Computed values

Compound & System & Method & Remark & ΔE$_{B}$(Cl 2p3/2) + Φ(adsorbate-free surface), relative to the average over 5 Cl bonded to Nb in gaseous NbCl$_{5}$ [eV] & Initial-state part of the Cl 2p3/2 shift (relative to Cl bonded to Nb in gaseous NbCl5, a mean over 5 such atoms, after adding the adsorbate-free surface's work function) [eV] & Final-state (screening) part of the Cl 2p3/2 shift (relative to Cl bonded to Nb in gaseous NbCl5, a mean over 5 such atoms, after adding the adsorbate-free surface's work function) [eV] \\
\hline
bare NiSi(010), in the setting Pnma, whose b is the shortest axis & Cl atom (in Cl3Nb; bonded to Nb, and to Si of the surface; Cl-Nb 2.91 Å, Cl-surface Si 2.13 Å) of reacted NbCl5 (split into Cl3Nb (on Ni and Si), Cl (on Si) and Cl (on Ni and Si)), coverage 0.89 per nm² & r²SCAN ΔSCF on r²SCAN+rVV10 geometries & not checked against measurements; the thin slab distorts; the surface is metastable, as it has a lower form; other products may be lower & -2.55 & -0.52 & -2.03 \\